Computed values

According to r2SCAN+SOC, a (112̄0)-oriented surface of HfTaNb₂C₄ (R3m) (7.9 Å thick film) has a calculated band gap of 0.00 eV.
According to DFT-LDA, MgCd₂Cl₆ (C2/m) has a mean electron effective mass of 0.39 m_e.
According to mBEEF, a neutral S-on-V antisite (14-fold site) in V2S (P4/nmm) (24-atom cell, V-rich) (remark: doubtful: it includes the strain energy of another functional's geometry) has a formation energy of 3.06 eV.
According to vdW-DF2, a (010)-oriented surface of ordered Sn₀.₂₅Si₀.₂₅Ge₀.₅ (Pmc2₁) (14.2 Å slab, dangling bonds saturated with H) has an electron affinity of 4.05 eV.
At the GGA-PBEsol level, a Sb-for-Si substitution (Sb_Si) (4-fold site) in Ca₂MgCu₄Si₃ (P4̄m2) (1-in-12 replacement) shows a density of states within about 0.4 eV of the Fermi level of 0.389 states/eV per atom.
According to N12, a (100)-oriented surface of Pt₂Ni (I4/mmm) (4.1 Å thick film) has a net magnetic moment of 0.61 μB/atom.
According to r²SCAN, AgNiSO₄F (P1̄) has a largest spin moment on one atom of 1.721 μB.
At the DFT-LDA level, Si6CGe5 (C2) (remark: doubtful: the gap is so narrow that the bands may be crossed or inverted) shows a calculated band gap of 0.11 eV.
According to GGA-PBEsol, the (100) surface of In3Al2AsSb4 (I-4m2) (4.5 Å film) has an electron affinity of 4.30 eV.
According to HSE, a (100)-oriented surface of Sr₂Ni₃ (Immm) (8.4 Å thick film) has a density of states within about 0.2 eV of the Fermi level of 0.621 states/eV per atom.
According to r2SCAN+rVV10, a (110)-oriented surface of SrPdTe (I4₁md) (9.4 Å thick film) has an ionization energy of 3.80 eV.
At the rSCAN level, a 2D form of ordered Sn₀.₅Ge₀.₅Se₀.₅Te₀.₅ (Pm) (1L) (remark: doubtful) shows an electron affinity of 3.39 eV.
According to r²SCAN, the (110) surface of BaPt2Sb2 (C2/m) (19.1 Å film) has a surface energy of 0.60 J/m2.
According to r2SCAN+rVV10, a Si-for-In substitution (Si_In) in ordered In₀.₅Ga₀.₅P₀.₇₅As₀.₂₅ (Amm2) (1-in-8 replacement) has a substitution energy of 1.27 eV.
At the r²SCAN level, Pb3SeTe2 (Pmmn) shows a lattice constant a of 4.525 Å, a lattice constant b of 6.450 Å, a lattice constant c of 13.60 Å, a density of 7.996 g/cm³, a mean distance to the nearest neighbour of 3.161 Å and a shortest distance between two atoms of 3.094 Å.
At the r2SCAN+D3(BJ)-ATM level, SrMg₅P₄ (P3̄m1) shows a hole mass (harmonic mean over directions) of 0.364 m_e.
According to HSE, a (110)-oriented surface of Ta₂NbMo₃ (P4/mmm) (9.0 Å thick film) has a calculated band gap of 0.00 eV.
At the r2SCAN+rVV10 level, a (110)-oriented surface of Ti₂TaFe (P4/mmm) (12.6 Å thick film) shows a work function of 4.41 eV.
At the r²SCAN level, ordered Rb₂.₅K₁.₅ThSe₄ (P1) (remark: doubtful) shows a hole mass (harmonic mean over directions) of 1.509 m_e.
At the BEEF-vdW level, a (112̄0)-oriented surface of SrNiGe₂ (R3̄m) (4.0 Å thick film) shows a work function of 3.56 eV.
According to GGA-PBEsol, Pb₃CdTe₄ (Cmmm) has a bulk modulus of 47 GPa.
According to r²SCAN, a (110)-oriented surface of Ta₄Rh (I4/m) (5.0 Å thick film) has a mean distance to the nearest neighbour of 2.687 Å, a distance between the film's outermost nuclei of 3.484 Å and a shortest distance between two atoms of 2.687 Å.
At the r²SCAN level, a neutral Sc-on-Ni antisite in MgScNi4 (F-43m) (24-atom cell, from the pure elements) shows a formation energy of 1.05 eV.
At the GGA-PBEsol level, a (110)-oriented surface of Co₂AlSi (Fm3̄m) (7.9 Å thick film) shows a net magnetic moment of 0.00 μB/atom.
According to HSE, Ba₂SrPd₉ (C2/m) (remark: doubtful: the average over energy may be far from the value at the Fermi level itself, and can even change the other way) has a density of states within about 0.4 eV of the Fermi level of 0.547 states/eV per atom.
At the PBEsol+D3(BJ) level, neutral Lu on the Sr site (Lu_Sr) (site 1 of 3) in Sr₃Lu₄O₉ (R3) (supercell size: 32 atoms, reference: pure elements) (remark: doubtful: it includes the strain energy of another functional's geometry) shows a formation energy of 1.21 eV.
At the rMS-RPBEl level, a (100)-cut slab of ZrAu₂Al₂ (thickness t ≈ 8 Å) shows a work function of 4.36 eV.
At the GGA-PBEsol level, the neutral Ac self-interstitial (Acᵢ) in LiAcSbH (P3m1) (supercell size: 32 atoms, reference: pure elements) shows a formation energy of 6.35 eV.
According to WC, KAuS3 (C2/c) (remark: doubtful: it includes the strain energy of another functional's geometry) has a formation energy of -0.42 eV/atom.
According to HSE, a neutral Sc-on-Ni antisite in ScNiAlO4 (Imma) (28-atom cell) (remark: not the ground state) has a calculated widest gap near the Fermi level of 1.656 eV, a calculated gap between filled and empty levels of 0.000 eV, a net spin moment of the cell of 5 μB and a largest spin moment on one atom of 1.728 μB.
At the MS1 level, the (101) surface of Ir3Ga2Al (P4/mmm) (8.6 Å film) shows a density of states within about 0.2 eV of the Fermi level of 0.317 states/eV per atom.
According to SevenNet-0 (machine-learned potential), hR24-WB₃ has a bulk modulus of 287 GPa.